formula	symmetry	functional	result
Ti4Ta2In	C2/m	r²SCAN	N(EF) including spin-orbit coupling 0.97 per eV per atom
Hf2S3	R-3	r²SCAN	N(EF) including spin-orbit coupling 0.34 per eV per atom; SOC-corrected cohesive energy 5.89 eV atom⁻¹
Sc4Ru2CuSn	R-3m	r²SCAN	N(EF) including spin-orbit coupling 0.54 per eV per atom
BaCaSn3	Cmcm	r²SCAN	N(EF) including spin-orbit coupling 0.32 per eV per atom
NaBiRhO4	Imma	r²SCAN	N(EF) including spin-orbit coupling 0.27 per eV per atom
CrAu3	P63/mmc	r²SCAN	N(EF) including spin-orbit coupling 0.28 per eV per atom
CuRuI6	C2/m	r2SCAN+U+rVV10	N(EF) including spin-orbit coupling 0.83 per eV per atom
SrIrAl2	R3m	r²SCAN	N(EF) including spin-orbit coupling 0.39 per eV per atom